DFT results

WSnS₃Se (110) (Imm2, No. 44) (10.2 Å film) was studied in LDA (remark: doubtful: it includes the strain energy of another functional's geometry), where its surface formation energy equals 0.41 J/m². Within r²SCAN+SOC, TiPd₄ (110) (I4/m, No. 87) (4.4 Å film) is found to have a surface formation energy of 1.92 J/m². Y₄CuIn (110) (P2₁/m, No. 11) (8.3 Å film) was studied in PET-MAD-S 1.6 (machine-learned potential) (remark: doubtful: the cells may differ in a second way, such as a distortion that only some of them made, so their differences needn't come from the stated change), where its surface formation energy equals 1.08 J/m². Ag₂Cu₇ (11-20) (P-31m, No. 162) (9.1 Å film) was studied in BEEF-vdW (remark: doubtful: it includes the strain energy of another functional's geometry), where its surface formation energy equals 1.14 J/m². The (311) surface of L12 FePd3 (Pm-3m) (6.9 Å film) was studied in MEAM (force field), where its surface formation energy equals 2.02 J/m². Ta₈Au (001) (I4/mmm, No. 139) (3.4 Å film) was studied in HSE06 (remark: doubtful: it includes the strain energy of another functional's geometry), where its surface formation energy equals 2.86 J/m². Within HSE06, Sc₂MoO₆ (001) (P4₂/mnm, No. 136) (9.3 Å film) is found to have a surface formation energy of 1.32 J/m². CuO₂Br (11-20) (R-3m, No. 166) (4.7 Å film) was studied in r2SCAN (remark: doubtful: it includes the strain energy of another functional's geometry), where its surface formation energy equals 0.60 J/m².